According to PBEsol+DMFT at 600 K, distorted infinite-layer CaFeO$_{2}$ has a share of one kind of magnetic ion in the states at the poorer edge of the gap by DMFT of 83 %. At the PBEsol+DMFT at 600 K level, CaFe2O3 in Pmmn shows a share of one kind of magnetic ion in the states at the poorer edge of the gap by DMFT of 74 %.